crystal	symmetry	method	incompressibility [GPa]	expt.
CuPtZr₂	No. 38	r²SCAN	150	-
IrFeMn₆	No. 123	r²SCAN	124	-
michenerite (PdBiTe)	-	r2SCAN+rVV10	85	-
InLiSi₂O₆ clinopyroxene	-	r²SCAN	113	-
Sr₂BaAsN	No. 123	r2SCAN+rVV10	50	-
Al₂AuIrTi₂	No. 187	r²SCAN	160	-
UCdBa₂O₆	No. 225	r²SCAN	115	-
Ga₂InAuSr	No. 44	r²SCAN	64	-
Li₇Ge₂	No. 65	r²SCAN	33	-
Ta₆C₅	No. 12	r²SCAN	286	-
ordered Sn₀.₇₅Ge₀.₂₅S	No. 6	r2SCAN+rVV10	32	-
Zn₂Pt₂Ba₃	No. 71	r²SCAN	39	-
Y3PS6	Cmc21	r²SCAN	53	-
Gd3GaO6	Cmc21	r²SCAN	145	-
PuHI₂	No. 160	r2SCAN+rVV10	25	-
Pt₆Mg₂B	No. 225	r²SCAN	204	-
AlCu	No. 8	r²SCAN	130	-
Lu3AlO6	Cmc21	r²SCAN	166	-
Mg2Ru5GaB2	Pmc21	r²SCAN	199	-
spinel-type Al₂HgSe₄	-	r²SCAN	71	Al2HgSe4 (defect chalcopyrite, I-4): bulk modulus = 66 GPa
Ir₂Zr₂Mg	No. 71	r²SCAN	158	-
IrNaRb₂Cl₆	No. 164	r2SCAN+rVV10	14	-
Rh₉WV₂	No. 166	r²SCAN	289	-
ZrCu₂SeS₂	No. 12	r²SCAN	61	-